DFT (r2SCAN) run on triclinic BiBr3Cl3CsHg (P1), on the lattice of RbHgBiBr3Cl3 finished: lowest optical phonon frequency at Γ (imaginary shown as negative) = 15.57 cm-1, mean electronic dielectric constant ε_∞ = 3.307, long-wavelength refractive index n_∞ averaged over polarisation directions = 1.819
DFT (r2SCAN) run on monoclinic BeHgS2 (Cm) finished: lowest optical phonon frequency at Γ (imaginary shown as negative) = 21.44 cm-1, mean electronic dielectric constant ε_∞ = 6.718, long-wavelength refractive index n_∞ averaged over polarisation directions = 2.592
DFT-PBEsol run on monoclinic Li5O5V (C2/m) finished: lowest optical phonon frequency at Γ (imaginary shown as negative) = -408.7 cm-1, mean electronic dielectric constant ε_∞ = 5.254, long-wavelength refractive index n_∞ averaged over polarisation directions = 2.292
DFT-PBEsol run on trigonal Cd2HgSSe2 (P3m1) finished: lowest optical phonon frequency at Γ (imaginary shown as negative) = 24.41 cm-1
DFT (r2SCAN) run on tetragonal CaLa2NSi (P4/mmm) finished: lowest optical phonon frequency at Γ (imaginary shown as negative) = 70.71 cm-1
MACE-MPA-0 (machine-learned potential) run on Sc3Se2S2 (C2/m), +2% biaxial strain in the (001) plane finished: lowest optical phonon frequency at Γ (imaginary shown as negative) = 82.47 cm-1
PET-OMAD-S (machine-learned potential) run on tetragonal InRh2Sn (P4/mmm) finished: lowest optical phonon frequency at Γ (imaginary shown as negative) = 102.8 cm-1
DFT (r2SCAN) run on tetragonal F6K2NaZn (I4/m) (remark: doubtful) finished: lowest optical phonon frequency at Γ (imaginary shown as negative) = 21.57 cm-1
DFT-PBEsol run on Cu2In (Cmcm), +1.5% biaxial strain in the (001) plane, other dimensions held finished: lowest optical phonon frequency at Γ (imaginary shown as negative) = 71.29 cm-1
DFT-PBEsol run on tetragonal NbRh2Ti5 (P-4m2) finished: lowest optical phonon frequency at Γ (imaginary shown as negative) = 134.9 cm-1
PET-OMat-S (machine-learned potential) run on CsPN2 (Fd-3m) finished: lowest optical phonon frequency at Γ (imaginary shown as negative) = 142.6 cm-1
DFT (r2SCAN) run on monoclinic NbO7Sr2Ta (Cm), -4.5% biaxial strain in the (001) plane, other dimensions held finished: lowest optical phonon frequency at Γ (imaginary shown as negative) = -42.47 cm-1, mean electronic dielectric constant ε_∞ = 3.286, long-wavelength refractive index n_∞ averaged over polarisation directions = 1.813
hybrid DFT (HSE06) run on trigonal Ag2Pd3PtS6 (P-3m1), at 16 GPa finished: lowest optical phonon frequency at Γ (imaginary shown as negative) = 77.37 cm-1
EAM (force field) run on hexagonal AgAlCu2 (P-6m2) finished: lowest optical phonon frequency at Γ (imaginary shown as negative) = 60.30 cm-1
PET-OMAD-S (machine-learned potential) run on hexagonal GeNbTi (P-62m) finished: lowest optical phonon frequency at Γ (imaginary shown as negative) = 120.1 cm-1
SOGGA11 run on tetragonal AgAsIn2S2 (I-4m2), at 2 GPa finished: lowest optical phonon frequency at Γ (imaginary shown as negative) = 36.68 cm-1